{"formula": "hafnia (HfO2)", "sg": "Pca21", "case": "substitutional lanthanum impurity at the hafnium site (La_Hf), net spin 2 μB at charge +1 and 1 μB at charge 0, in a metastable form at charge 0", "xc": "HISS", "remark": "the same atoms are lower as another defect; such barriers missed their lab check, and real ones can be far lower", "classical capture barrier from the configuration-coordinate curves (hole capture at charge 0) [eV]": 0.01, "Marcus capture barrier (hole capture at charge 0) [eV]": 0.03}